First-principles data

Crystal	Symmetry	Theory	Remark	Highest Γ-point phonon frequency [1/cm]
Sc4Zn	I4/mmm	PET-OMat-S (machine-learned potential)	without LO-TO splitting	196
Pt2Y7Se2	Imm2, #44	MACE-MPA-0 (machine-learned potential)	without LO-TO splitting	164
BiSnPt2	P-6m2, #187	SevenNet-l3i5 (machine-learned potential)	without LO-TO splitting	146
SnSi6C	Cm	DFT-PBEsol	without LO-TO splitting	751
Sr2Zn3O5	Immm	MACE-MPA-0 (machine-learned potential)	without LO-TO splitting	534
Ag2GeS3	Imm2, #44	PET-OMAD-S (machine-learned potential)	without LO-TO splitting	400
Ga5CrTi6	Immm, #71	SevenNet-0 (machine-learned potential)	without LO-TO splitting	229
La4AsTe3	R-3m, #166	DFT-PBEsol	without LO-TO splitting	172
Al3ZnNb2	P63/mmc, #194	PET-MAD-S 1.6 (machine-learned potential)	without LO-TO splitting	543
CrZrTaC3	Imm2	DFT-PBEsol	without LO-TO splitting	694
Mo6TaTi2	C2/m, #12	EAM (force field)	without LO-TO splitting	294
Al4YMg	Immm, #71	DFT-PBEsol	without LO-TO splitting	339